Simulation summary

| formula | space group | theory | result |
|---|---|---|---|
| Hf6CuZn5 | Immm, orthorhombic | r2SCAN meta-GGA | electrons per atom (filled shells, Hf 5d) 3.5; band centre from the Fermi level (filled shells, Hf 5d) -1.90 eV; electrons per atom (filled shells, Cu 3d) 9.6; band centre from the Fermi level (filled shells, Cu 3d) -3.17 eV; electrons per atom (filled shells, Zn 3d) 9.9; band centre from the Fermi level (filled shells, Zn 3d) -7.34 eV |
| Ba2PtAu6Zn | C2/m, monoclinic | r2SCAN meta-GGA | electrons per atom (filled shells, Zn 3d) 10; band centre from the Fermi level (filled shells, Zn 3d) -7.63 eV |